r2SCAN meta-GGA predicts that the Ta4CN (010) surface (C2/m) (6.2 Å thick film) has a work function Φ of 3.64 eV.
mBEEF gives the RuCrO4 (010) surface (Cmmm) (9.6 Å thick film) (remark: doubtful) a work function Φ of 6.28 eV.